When Ru diffusion along the coincidence interface of Rh(111) with N-terminated TiN(111) (matched at 16:13 surface cells, rotated by 13.9°, TiN strained by -0.4% and -0.4%) is calculated with DFT-PBEsol (remark: the same calculation in r2SCAN missed its lab check; an idealized interface; not relaxed in its magnetic state), the minimum activation energy over directions, referenced to bulk diffusion is -1.99 eV and the lowest grain-boundary diffusion activation energy relative to bulk, including the segregation energy is -2.10 eV.
When Co diffusion along the Σ13 (431)[-111] symmetric tilt grain boundary in fcc Cu is calculated with RPBE (remark: the same calculation in r2SCAN missed its lab check; may depend on the cell's width), the minimum activation energy over directions, referenced to bulk diffusion is -0.61 eV and the lowest grain-boundary diffusion activation energy relative to bulk, including the segregation energy is -0.60 eV.
When Cl diffusion along the coincidence interface of Cu(001) with TiN(001) (domain-matched at 13:9 surface unit cells, 33.7° twist, TiN carrying strains of 1.5% and 1.5%) is calculated with DFT-PBEsol (remark: the same calculation in r2SCAN missed its lab check; an idealized interface; may depend on the cell's width), the minimum activation energy over directions, referenced to bulk diffusion is -0.67 eV and the lowest grain-boundary diffusion activation energy relative to bulk, including the segregation energy is -2.36 eV.